Q: What does HSE06 give for ordered ZnSe0.875S0.125 (F-43m) (carriers: both)?
A: The least vertical distance from the holes' band to the next, near its edge, in HSE06 is 0.00 eV.

Task: estimate the r²SCAN+U result for Ni3Mo7O20 (Cmmm).
Answer: bulk modulus 207 GPa

Task: estimate the r²SCAN+rVV10 result for the (010) surface of LiGaBr4 (P21/c).
Answer: surface energy 0.1 J/m2

Q: What does r²SCAN+U give for SrBiCdFeO6 (Pc)?
A: The volume is 13 Å³/atom.

Q: What does r2SCAN give for Mn6Ga2Ge (C2/m)?
A: The bulk modulus is 84 GPa.

Q: What does r²SCAN+U+rVV10 give for Fe2O2(OH) (P1)?
A: The shear modulus is 29 GPa and the Young's modulus is 79 GPa.

Task: estimate the r2SCAN result for beryllium monoxide (BeO) (Pbca).
Answer: net magnetic moment 0.0 μB/atom

Task: estimate the r2SCAN result for CaCo3C (Pm-3m).
Answer: density 6.32 g/cm³, energy above competing phases 310 meV/atom, cohesive energy 4.56 eV/atom and states at Fermi level 0.41 per eV per atom